First-principles data

Calculations on La2O2(O2) [C2/m] with r2SCAN yield a mean on site force constant (La) of 204 N/m and a mean on site force constant (O) of 152 N/m. With r2SCAN+SOC, we obtain for holes in ordered In₀.₅Al₀.₅P [I4̄2d, #122] a Seebeck coefficient at 600 K (doping 1e+18 per cm³) of 662 μV/K, a Seebeck coefficient at 600 K (doping 1e+19 per cm³) of 464 μV/K, a Seebeck coefficient at 600 K (doping 1e+20 per cm³) of 272 μV/K and a Seebeck coefficient at 600 K (doping 1e+21 per cm³) of 109 μV/K.